Formula, Case, Method, Remark, "Photon energy of vertical emission on hole capture at charge -4, if radiative [eV]"
monoclinic hafnia, "Rh atom occupying a Hf lattice site (Rh_Hf), net spin 0 μB at charge -3 and 1 μB at charge -4, in a metastable form at charge -3", DD-r2SCAN, a lower electronic state was found; one charge is never the lowest (negative U); the host also self-traps holes; such values missed their lab check, 3.71